First-principles data

Crystal & Case & Theory & Remark & Thermochemical threshold at 0 K [eV] \\
\hline
gas-phase dissociative ionization e⁻ + Hf(OMe)4(NMe3) → Hf(OMe)4 + NMe3⁺ + 2 e⁻ & - & r2SCAN-D4//ωB97X-D3(BJ) & not checked against measurements & 8.22 \\
gas-phase e⁻ + MoCl₅(C5H5N) → [MoCl₅]⁺ + C5H5N + 2 e⁻ & py: pyridine & PBE0-D3(BJ)//ωB97X-D3(BJ) & not checked against measurements & 10.29 \\
the gas-phase dissociative electron attachment e⁻ + Hf(allyl)(NMe2)3 → Hf(NMe2)3⁻ + allyl & - & PBE0-D3(BJ)//ωB97X-D3(BJ) & not checked against measurements & 2.76 \\
the gas-phase dissociative ionization e⁻ + Mo(CO)3(PH3) → Mo(CO)2(PH3)⁺ + CO + 2 e⁻ & - & CCSD(T)//ωB97X-D3(BJ) & not checked against measurements; a ground state's spin is unsure & 9.05 \\